When Th4GeTeSe2 (P4/mmm, tetragonal) is calculated with r2SCAN+rVV10, the width of the hyperbolic energy window is 0.00 eV, the chroma C* is 10, the lightness L* is 63, the a* is 10, the b* value is 0.0 and the lowest principal plasma energy is 4.20 eV. When Li3CaSi8 (P-3m1, trigonal) is calculated with r²SCAN, the width of the hyperbolic energy window is 0.04 eV, the chroma C* is 9, the lightness L* is 64, the a* is -6, the b* value is -7 and the lowest principal plasma energy is 3.61 eV. When Pt2Ga3Ge (Pnma, orthorhombic) is calculated with r²SCAN, the width of the hyperbolic energy window is 0.00 eV, the chroma C* is 14, the lightness L* is 81, the a* is 5, the b* value is 13 and the lowest principal plasma energy is 6.04 eV. We ran r²SCAN on Ti3O2N2 (Cmmm) and found that its width of the hyperbolic energy window is 0.00 eV, its chroma C* is 20, its lightness L* is 52, its a* is 18, its b* value is 8 and its lowest principal plasma energy is 4.29 eV. We ran r²SCAN on CoMn2N3 (Imm2) and found that its width of the hyperbolic energy window is 0.00 eV, its chroma C* is 4, its lightness L* is 75, its a* is 0.00, its b* value is -4 and its lowest principal plasma energy is 2.86 eV. We ran r²SCAN on Ti2Nb3W5Si8N22 (P-6m2, hexagonal) and found that its width of the hyperbolic energy window is 0.00 eV, its chroma C* is 8, its lightness L* is 58, its a* is 6, its b* value is 5 and its lowest principal plasma energy is 0.01 eV. When Bi2Te3-type In2Te3 (R-3m) is calculated with r²SCAN, the width of the hyperbolic energy window is 0.00 eV, the chroma C* is 6, the lightness L* is 76, the a* is -1, the b* value is -6 and the lowest principal plasma energy is 2.47 eV. We ran r²SCAN on Li2BaMg4 (I4/mmm, tetragonal) and found that its width of the hyperbolic energy window is 0.00 eV, its chroma C* is 3, its lightness L* is 88, its a* is -3, its b* value is -2 and its lowest principal plasma energy is 3.89 eV. When rock-salt yttrium monotelluride (Fm-3m, cubic) is calculated with r²SCAN, the width of the hyperbolic energy window is 0.00 eV, the chroma C* is 44, the lightness L* is 61, the a* is 17, the b* value is 41 and the lowest principal plasma energy is 5.86 eV. When NbWO4 (I41md, tetragonal) is calculated with r²SCAN, the width of the hyperbolic energy window is 0.18 eV, the chroma C* is 5, the lightness L* is 58, the a* is 3, the b* value is 4 and the lowest principal plasma energy is 1.55 eV. We ran r2SCAN+rVV10 on rock-salt tantalum carbide (Fm-3m, cubic) and found that its width of the hyperbolic energy window is 0.00 eV, its chroma C* is 29, its lightness L* is 82, its a* is -2, its b* value is 29 and its lowest principal plasma energy is 8.48 eV. We ran r²SCAN on LiPt2Ga4 (R-3m, rhombohedral) and found that its width of the hyperbolic energy window is 0.00 eV, its chroma C* is 21, its lightness L* is 79, its a* is 8, its b* value is 19 and its lowest principal plasma energy is 7.75 eV. We ran r²SCAN on Li2Cu5Zn5 (Pmm2) and found that its width of the hyperbolic energy window is 0.00 eV, its chroma C* is 31, its lightness L* is 92, its a* is -3, its b* value is 31 and its lowest principal plasma energy is 7.76 eV. When PrNdTe2 (R3m, rhombohedral) is calculated with r2SCAN+rVV10, the width of the hyperbolic energy window is 0.00 eV, the chroma C* is 17, the lightness L* is 55, the a* is 17, the b* value is 4 and the lowest principal plasma energy is 1.59 eV. When In5GaSn (Pbcm, orthorhombic) is calculated with r²SCAN, the width of the hyperbolic energy window is 0.00 eV, the chroma C* is 0.0, the lightness L* is 95, the a* is 0.00, the b* value is 0.0 and the lowest principal plasma energy is 5.02 eV. When Y5Pt2In4 (Pbam, orthorhombic) is calculated with r²SCAN, the width of the hyperbolic energy window is 0.00 eV, the chroma C* is 1, the lightness L* is 77, the a* is 1, the b* value is 0.0 and the lowest principal plasma energy is 1.80 eV. When LuCu (Pnma, orthorhombic) is calculated with r2SCAN+rVV10, the width of the hyperbolic energy window is 0.00 eV, the chroma C* is 8, the lightness L* is 79, the a* is 5, the b* value is 6 and the lowest principal plasma energy is 2.99 eV. We ran r²SCAN on CuAl4 (Cmmm, orthorhombic) and found that its width of the hyperbolic energy window is 0.00 eV, its chroma C* is 3, its lightness L* is 90, its a* is 0.00, its b* value is -3 and its lowest principal plasma energy is 7.70 eV. When IrTe2 (P-3m1) is calculated with r²SCAN, the width of the hyperbolic energy window is 0.00 eV, the chroma C* is 4, the lightness L* is 74, the a* is -1, the b* value is -4 and the lowest principal plasma energy is 4.19 eV. We ran r²SCAN on LiHg2 (P6222, hexagonal) and found that its width of the hyperbolic energy window is 0.00 eV, its chroma C* is 7, its lightness L* is 89, its a* is -1, its b* value is 7 and its lowest principal plasma energy is 5.07 eV. When Li2Hg (P6222) is calculated with r²SCAN, the width of the hyperbolic energy window is 0.00 eV, the chroma C* is 9, the lightness L* is 91, the a* is -2, the b* value is 8 and the lowest principal plasma energy is 5.18 eV. When Pd2CuZn2Al (P212121, orthorhombic) is calculated with r²SCAN, the width of the hyperbolic energy window is 0.00 eV, the chroma C* is 8, the lightness L* is 81, the a* is 2, the b* value is 8 and the lowest principal plasma energy is 3.86 eV. We ran r²SCAN on Sc4SiN3 (P63/mmc, hexagonal) and found that its width of the hyperbolic energy window is 0.00 eV, its chroma C* is 8, its lightness L* is 68, its a* is 7, its b* value is 4 and its lowest principal plasma energy is 1.48 eV. When Pt3S2 (R-3m, rhombohedral) is calculated with r2SCAN+rVV10, the width of the hyperbolic energy window is 0.56 eV, the chroma C* is 4, the lightness L* is 78, the a* is -1, the b* value is 4 and the lowest principal plasma energy is 1.93 eV. When Ta3Se2 (I4/mmm, tetragonal) is calculated with r2SCAN+rVV10, the width of the hyperbolic energy window is 0.44 eV, the chroma C* is 10, the lightness L* is 76, the a* is 0.00, the b* value is 10 and the lowest principal plasma energy is 1.46 eV. When Mo2O3N (P21) is calculated with r²SCAN, the width of the hyperbolic energy window is 0.00 eV, the chroma C* is 7, the lightness L* is 62, the a* is -6, the b* value is 3 and the lowest principal plasma energy is 2.47 eV. We ran r²SCAN on Sc3Si5 (P-62m, hexagonal) and found that its width of the hyperbolic energy window is 0.00 eV, its chroma C* is 5, its lightness L* is 79, its a* is 1, its b* value is -5 and its lowest principal plasma energy is 3.25 eV. When Nb5Te4 (I4/m) is calculated with r²SCAN, the width of the hyperbolic energy window is 0.00 eV, the chroma C* is 5, the lightness L* is 75, the a* is 0.00, the b* value is 5 and the lowest principal plasma energy is 2.55 eV. We ran r²SCAN on La4BiTe3 (Pm-3m, cubic) and found that its width of the hyperbolic energy window is 0.00 eV, its chroma C* is 3, its lightness L* is 55, its a* is 2, its b* value is -2 and its lowest principal plasma energy is 4.12 eV. We ran r²SCAN on TaWSe (P4/nmm, tetragonal) and found that its width of the hyperbolic energy window is 0.00 eV, its chroma C* is 6, its lightness L* is 76, its a* is 4, its b* value is 5 and its lowest principal plasma energy is 1.28 eV. We ran r²SCAN on Ga5N4 (P3m1) and found that its width of the hyperbolic energy window is 0.57 eV, its chroma C* is 1, its lightness L* is 56, its a* is 1, its b* value is 0.0 and its lowest principal plasma energy is 1.05 eV. When Nb3Mo2TcAl2 (C2, monoclinic) is calculated with r²SCAN, the width of the hyperbolic energy window is 0.00 eV, the chroma C* is 1, the lightness L* is 80, the a* is 0.00, the b* value is -1 and the lowest principal plasma energy is 2.54 eV.